First-principles data

Compound & Space group & Case & Functional & Relative coherence contribution to the lattice thermal conductivity at 300 K (BTE, r2SCAN, one element's mass changed) [%] & Relative weight of four-phonon processes in the scattering of heat-conducting phonons at 300 K after changing the mass of one atomic species (r2SCAN Boltzmann transport) [%] & Phonon MFP at 50% κL accumulation at 300 K from the r2SCAN BTE with the atomic mass of one element modified [nm] & κL along a at 300 K (BTE, r2SCAN, one element's mass modified) [W m-1 K-1] & b-axis lattice thermal conductivity at 300 K (BTE, r2SCAN) with the atomic mass of one element changed [W m-1 K-1] & c-axis lattice thermal conductivity at 300 K from the Boltzmann transport equation in r2SCAN with the atomic mass of one element altered [W m-1 K-1] \\
\hline
benitoite (BaTiSi3O9) & - & temperature: 300, mass of: Ti, mass: 118.7 & Boltzmann equation in r2SCAN, with Ti's mass set to 118.7 & 14.00 & 8.0 & 14.4 & 2.28 & 2.28 & 3.66 \\
Ga2Al2GeO8 & C2/m & temperature: 300, grain: 20, mass of: Ga, mass: 27.0 & Boltzmann equation in r2SCAN, with Ga's mass set to 27 & 1.92 & 3.5 & 55.5 & 14.86 & 35.62 & 19.10 \\
MgSiAsP & I212121 & temperature: 300, mass of: Mg, mass: 112.4 & Boltzmann equation in r2SCAN, with Mg's mass set to 112.4 & 0.66 & 7.7 & 280.2 & 11.02 & 11.13 & 10.10 \\
Zn2GeS4 & I-42m & temperature: 300, mass of: S, mass: 79.0 & Boltzmann equation in r2SCAN+rVV10, with S's mass set to 79 & 0.86 & 8.8 & 96.4 & 7.22 & 7.22 & 12.65 \\
ZnAlAsTe & R3m & temperature: 300, mass of: As, mass: 121.8 & Boltzmann equation in r2SCAN+rVV10, with As's mass set to 121.8 & 0.24 & 14.6 & 107.6 & 25.06 & 25.06 & 19.59 \\
Mg2HgCdS4 & I-42m & temperature: 300, mass of: S, mass: 79.0 & Boltzmann equation in r2SCAN+rVV10, with S's mass set to 79 & 5.00 & 25.0 & 16.3 & 2.89 & 2.89 & 1.60 \\
Ca2PBr & R-3m & temperature: 300, mass of: P, mass: 74.9 & Boltzmann equation in r2SCAN+rVV10, with P's mass set to 74.9 & 3.45 & 15.8 & 10.0 & 3.19 & 3.19 & 1.92 \\
wurtzite-stannite Cu2CdGeS4 & Pmn21 & temperature: 300, mass of: Cu, mass: 107.9 & Boltzmann equation in r2SCAN, with Cu's mass set to 107.9 & 3.41 & 14.5 & 121.2 & 3.66 & 2.92 & 3.60 \\
HgGa4Sb4Te & R3m & temperature: 300, mass of: Hg, mass: 112.4 & Boltzmann equation in r2SCAN, with Hg's mass set to 112.4 & 2.82 & 23.6 & 29.6 & 5.29 & 5.29 & 1.77 \\
dolomite CaMg(CO3)2 & R-3 & temperature: 300, mass of: Ca, mass: 87.6 & Boltzmann equation in r2SCAN, with Ca's mass set to 87.6 & 5.37 & 11.1 & 22.4 & 6.07 & 6.07 & 5.01 \\
TiGe2O6 & C2/c & temperature: 300, mass of: Ge, mass: 28.1 & Boltzmann equation in r2SCAN, with Ge's mass set to 28.1 & 16.40 & 29.8 & 4.5 & 2.78 & 2.94 & 4.94 \\
Ag2Ga2Se3S & C2 & temperature: 300, mass of: S, mass: 79.0 & Boltzmann equation in r2SCAN, with S's mass set to 79 & 23.49 & 35.4 & 3.8 & 0.60 & 0.62 & 0.54 \\
CaSnGeO5 & P-1 & temperature: 300, mass of: Sn, mass: 72.6 & Boltzmann equation in r2SCAN, with Sn's mass set to 72.6 & 17.96 & 16.1 & 8.3 & 3.13 & 3.52 & 2.81 \\
trirutile zinc antimonate & - & temperature: 300, mass of: Zn, mass: 24.3 & Boltzmann equation in r2SCAN, with Zn's mass set to 24.3 & 1.64 & 3.8 & 78.2 & 18.57 & 18.57 & 22.35 \\
MgBe2Se3 & Cc & temperature: 300, mass of: Mg, mass: 65.4 & Boltzmann equation in r2SCAN, with Mg's mass set to 65.4 & 1.19 & 5.4 & 140.3 & 12.95 & 12.40 & 12.55 \\
CdBe4Te5 & I-4 & temperature: 300, mass of: Cd, mass: 9.0 & Boltzmann equation in r2SCAN+rVV10, with Cd's mass set to 9 & 0.44 & 9.1 & 122.9 & 24.10 & 24.10 & 24.03 \\